the gas-phase reaction InCl2(OtBu) → InCl2(OH) + Me2C=CH2 / PBE0-D3(BJ) (remark: not checked against measurements) / one-step enthalpy of the transition state relative to the reactants at 298 K: 222.5 kJ mol⁻¹ / one-step activation entropy at 298 K and 1 bar: 17 J/(mol K)
alpha-quartz SiO2 (P3221), Nb on Si's site, net spin 1 μB at charge 0 and 2 μB at charge -1 / DFT-HSE06 (remark: such values missed their lab check) / PL FWHM (0 K, hole capture, initial charge -1): 0.63 eV
gas-phase reaction InCl2(NiPr2) → InCl2(NHiPr) + propene / CCSD(T)//PBE0-D3(BJ) (remark: not checked against measurements) / one-step enthalpy of the transition state relative to the reactants at 298 K: 264.2 kJ mol⁻¹
monoclinic HfO2 (P21/c), Mg on Hf's site, charge -1, spin 1/2, about C1 symmetry, nucleus: Mg with 6 O at 2.02 to 2.25 Å, part of the defect, 2.17 Å from the atom with the most spin / DD-PBE0 on HSE06 geometries (remark: this charge is never the stable one) / e²qQ/h for ²⁵Mg: 4.71 MHz / Voronoi spin population of the atom: -0.004 electrons
amorphous oxide with a metal composition of In:Ga:Zn = 2:2:1, O atom (bonded to 1 In and 2 Ga; 3.44 Å from the defect) at interstitial H (charge -1; as a hydroxyl; nearest metals In at 2.6 Å, In at 2.8 Å, In at 2.9 Å, Ga at 3.0 Å and In at 3.1 Å) / DFT-r2SCAN (remark: not checked against measurements; a learned potential made the glass; the structure isn't a minimum in HSE06; metals trap two of the electrons, and in HSE06 such forms are almost never as stable as charge +1; includes a lasting rearrangement of the glass; without the cell's charged background, about 0.2 eV higher per unit of positive charge; with the core hole its sign may differ) / initial-state chemical shift of the O 1s binding energy from its mean in the defect-free film: 0.19 eV / O 1s binding energy shift in the initial-state approximation, relative to the same atom without the defect: -0.04 eV
hydroxyl-terminated wurtzite ZnO(0001) with bridging OH at a surface density of 5.6 nm⁻², C atom (in C5H7O2; bonded to H and 2 C) of reacted acetylacetone (enol) (split into C5H7O2 (on Zn) and H (on O)), at a coverage of 0.92/nm² / PBEsol ΔSCF on r2SCAN+rVV10 geometries (remark: not checked against measurements; the slab has an unscreened polarization field; other products may be lower) / C 1s core-level shift (CLS) referenced to the C with H and 2 C as bonded neighbors in an isolated Hacac molecule: -2.35 eV
β-Si3N4, O_i defect, q = +1, point group C1 / PBEsol at r2SCAN's lattice / bond length r(O–N) in the defect centre: 1.331 Å
amorphous InGaZnO4 quenched at 3 K/ps, O atom (bonded to 1 In and 2 Ga at 1.88 to 2.08 Å), melt-quench model no. 8, without defects / LAK on r2SCAN geometries (remark: such values missed their lab check; a learned potential made the glass) / nuclear quadrupole coupling constant C_Q of ¹⁷O: 5.17 MHz
amorphous In-Ga-Zn oxide (In:Ga:Zn = 5:1:3), In atom (with a share of the trapped electrons; neighbours O at 2.22, 2.27, 2.29, 2.31 and 2.31 Å; nearest metal Zn at 2.68 Å; 4.77 Å from the defect) at interstitial H (charge -1; as a hydroxyl; nearest metals Zn at 2.4 Å, Zn at 2.4 Å, In at 2.7 Å, In at 2.7 Å and Ga at 2.7 Å) / HSE06 on r2SCAN geometries (remark: such values missed their lab check, which had only other elements; a learned potential made the glass; it may ionize in a larger cell; metals trap two of the electrons, and in HSE06 such forms are almost never as stable as charge +1) / quadrupole coupling constant C_Q of ¹¹⁵In: 240 MHz / η (EFG): 0.78
polar orthorhombic (Pca21) Hf0.5Zr0.5O2 with Ce on 6.25% of the cation sites, (111) film at -1% biaxial strain, one quasi-random Hf15Zr15Ce2O64 cell / DFT (LDA) (remark: not checked against measurements) / cell length a: 5.186 Å / unit-cell edge b: 5.013 Å / cell length c: 5.032 Å
the aqueous equilibrium [TeOF5]⁻ + H2O ⇌ [TeOF5(OH)]²⁻ + H⁺ / ωB97M-V/SMD//B3LYP-D4 with no outer waters and a literature proton hydration energy (remark: this method missed its lab check; the method's mean absolute error on like measurements is 4.1 log units) / pK_a at 25 °C: 14.7 / standard molar Gibbs energy of reaction at 25 °C: 83.8 kJ mol⁻¹
a-Al2O3 (7.2 OH/nm²), reaction MoCl5 → MoCl4* + Cl* at a full inhibitor layer of trichloro(propyl)silane (bound by Si(nPr)Cl3 + H* → SiC3H7Cl2* + HCl; 2.7 per nm²), less one molecule per cell,, cell footprint 1.11 nm², gas pressure set to 10 Pa / transition-state theory on HSE06-D3(BJ)//r2SCAN+rVV10 (remark: not checked against measurements; one patch of a glass that a learned potential made; the slab has a lower form; with estimated vibrations) / log k (base 10, k in s⁻¹) for the surface reaction from the adsorbed state at 400 °C: 1.7
wurtzite Al0.67Sc0.33N(0001) film sandwiched between Ti-terminated TiC(111) electrodes under short-circuit conditions, single-domain film of 8 cation layers, zigzag-chain ordering of the minority cation, abrupt interfaces, rocksalt TiC coherently strained to the film / PBEsol in Quantum ESPRESSO on r2SCAN+rVV10 geometries (remark: the same calculation in HSE06 missed its lab check; the electrode is strained by up to 7.1%; a band edge is near the Fermi level in r2SCAN+rVV10, so carriers may spill into the film) / Φ_n (P pointing away from the interface): 0.49 eV / electron barrier Φ_e at the interface with positive bound polarization charge: 0.12 eV / φ_Bp at the interface where P points from the electrode into the film: 2.25 eV / hole injection barrier at the electrode to which the polarization points: 2.62 eV
hydrogenated amorphous silicon nitride (a-SiN:H, 20 at.% H, Si44N62H26 supercell), reaction Si-N + H2S → Si-SH + H-N of one molecule with one Si-N bond, at one 1.79 Å bond picked for a low transition state, with the attacked Si bonded to 1 H and 3 N, and the leaving N to 1 H and 2 Si at angles of 119° and 126° to the bond / r2SCAN+rVV10 (remark: not checked against measurements; the glass is a bond-switching model; includes a lasting rearrangement of the glass) / energy of the pre-reaction complex relative to the gas-phase molecule and the bare glass: 0.02 eV
TaSn2 (Fddd), r2SCAN-optimized geometry with lattice parameters a < b < c / r2SCAN with spin–orbit coupling + Boltzmann transport with a constant mean free path (remark: the same calculation in r2SCAN missed its lab check) / ordinary Hall effect (OHE) coefficient in a weak a-axis magnetic field at 295 K (negative for electrons): -3.17 ×10⁻¹⁰ m³/C / ordinary R_H at 295 K (H ∥ b, low-field limit, negative if electron-like): -0.411 ×10⁻¹⁰ m³/C / low-field ordinary Hall coefficient R_H at 295 K for B ∥ c: -0.825 ×10⁻¹⁰ m³/C / direction-averaged ordinary low-field Hall coefficient R_H at 295 K (negative for electrons): -1.47 ×10⁻¹⁰ m³/C
zinc-blende InP, Mg_In defect, defect charge -1, carrier-phonon scattering not included / PBEsol (partly with r2SCAN force constants) + T-matrix and Boltzmann transport (remark: the same calculation in r2SCAN missed its lab check on dopants that give free carriers; the defect's scattering is probably a little low; the change in the bonds probably reaches beyond the atoms calculated) / lattice thermal conductivity κ_L (300 K, 1e17 defects/cm³): 51.0 W/(m·K) / phonon heat conductivity for 1 × 10¹⁸ defects per cubic centimetre at room temperature: 50.3 W/(m·K) / phononic thermal conductivity at room temperature with 1 × 10¹⁹ defects per cubic centimetre: 44.7 W/(m·K) / phononic thermal conductivity at room temperature with 1 × 10²⁰ defects per cubic centimeter: 26.7 W/(m·K) / phonon thermal conductivity at room temperature and a defect density of 1 × 10²¹ cm⁻³: 11.1 W/(m·K)
zinc-blende GaAs (F-43m), Cl on As's site, charge +2, no free-carrier scattering / PBEsol (partly with r2SCAN force constants) + T-matrix and Boltzmann transport (remark: the same calculation in r2SCAN missed its lab check on dopants that give free carriers; the defect's scattering is probably a little low) / defect density threshold for 10% suppression of κ_ph at room temperature: 5.5e+18 cm^-3 / defect density threshold for 50% suppression of κ_ph at room temperature: 1e+20 cm^-3
clean W(110), surface W atom (bonded to 10 W, and to Cl and Al of the adsorbate; 0.1 Å above the adsorbate-free surface's top heavy atom; one of 2 alike) beside reacted AlCl3 (split into AlCl (on W) and 2 × Cl (on W)), at a coverage of 0.88/nm² / RPBE ΔSCF on r2SCAN+rVV10 geometries (remark: its lab check passed, but had no case like this; other products may be lower) / tungsten 4f7/2 electron binding energy below the Fermi level after calibration against a single experimental peak: 31.15 eV / W 4f7/2 CLS relative to the substrate component: -0.24 eV
amorphous Ga2O3, O atom (bonded to 3 Ga; 3.12 Å from the defect) at an O vacancy holding one H (charge -1; as H on metal; the missing O was bonded to 3 Ga; nearest metals Ga at 1.3 Å, Ga at 1.6 Å, Ga at 2.6 Å, Ga at 3.5 Å and Ga at 3.5 Å) / DFT-r2SCAN (remark: such values missed their lab check; a learned potential made the glass; metals trap two of the electrons, and in HSE06 such forms are almost never as stable as charge +1) / nuclear quadrupole coupling constant C_Q of ¹⁷O: 4.69 MHz / η (EFG): 0.66
the reaction SiCl2OCH(CH2N(CH3)2)(CH3)* → SiClOCH(CH2N(CH3)2)(CH3)* + Cl* on Ni-terminated δ-Ni2Si(100) (axes b < a < c) / harmonic transition-state theory on optB88-vdW//rev-vdW-DF2 (remark: the same calculation in rev-vdW-DF2 missed its lab check on barriers) / log10 of the forward rate coefficient in s⁻¹ at 200 °C: 10.1 / log10 of the forward rate coefficient in s⁻¹ at 300 °C: 10.6 / log10 of the forward rate coefficient in s⁻¹ at 400 °C: 10.9 / log10 of the reverse rate constant in s⁻¹ at 300 °C, per site at unit coverages: 8.9
interstitially incorporated Zn in amorphous Al2O3, charge q = +2, average of all cells / r2SCAN+rVV10 on r2SCAN geometries (remark: not checked against measurements; a learned potential made the glass; a lower path may be missing) / migration energy barrier to a distance of 10 Å, referenced to the lowest site: 2.66 eV
[In(NO3)(H2O)5]2+ cation in aqueous media, octahedral, singlet, ligand bound by 1 O; ligand, in any protonation state: nitrate / B3LYP-D4/C-PCM with no outer waters / d(O–H) of the most positively charged hydrogen: 0.974 Å / zero-point vibrational energy: 367.3 kJ mol⁻¹ / CN(In): 6
a-InGaZnO (In:Ga:Zn = 1:2:1) with one O atom replaced by F, relative to half a molecule each of F2 and O2, electron chemical potential at the CBM, O site with original nearest neighbours Zn at 1.87, 1.91 Å and In at 1.99 Å / HISS (remark: a learned potential made the glass; not checked against measurements; one site in one model; the ion has left its site, so it's more like an interstitial near a neutral vacancy; includes a lasting rearrangement of the glass) / charged-state formation energy (q = -1): -0.29 eV
pristine TiN(100), F atom (bonded to C; one of 6 alike) of intact adsorbed hexafluoroacetylacetone (enol), at a coverage of 0.86/nm² / PBEsol ΔSCF on r2SCAN+rVV10 geometries (remark: not checked against measurements; at best metastable, as a reacted form is lower) / core-level F 1s binding-energy shift (relative to F bonded to C in gaseous Hhfac, 1.34 Å from its heavy neighbour, after adding the adsorbate-free surface's work function): -3.65 eV